Simulation summary

| Compound | Functional | Log10 of the gate leakage in A/cm² |
|---|---|---|
| three-coordinate F next to Y in the HfO2 layer of a HfO2 (2 nm)/SiO2 (1.17 nm) gate stack | HSE06 trap levels in a multiphonon trap-assisted tunnelling and Tsu-Esaki device model | -2.41 |